monoclinic InGaAl2O6 (#8); SevenNet-0 (machine-learned potential); cell volume per atom 11 Å^3/atom
La2O2Bi2Se3S, sheet; DFT-r2SCAN (remark: doubtful: it includes the strain energy of another functional's geometry); E_f -1.9 eV/atom
TeSe (C2), (100) surface, 16.7 Å film; MS2; electron affinity χ 4.9 eV
orthorhombic Ge2NBr (#31), sheet, 1-layer; rev-vdW-DF2; electron effective mass 0.28 mₑ
SnGe2N4 (P21/m); DFT-r2SCAN (remark: doubtful); direction-averaged hole mass mh (harmonic mean) 5.819 mₑ
monoclinic La2FeO2S2(010) (#12), 7.8 Å thick film; DFT-PBEsol; max. atomic spin moment ms 3.349 μ_B
monoclinic ScAlN2(100) (#12), 19.7 Å thick film; DFT-PBE; surface energy 1.0 J m-2
1T-TiTe2 (P-3m1), sheet, 5 layers; PBE+D3(BJ); energy of cleavage 0.7 J m-2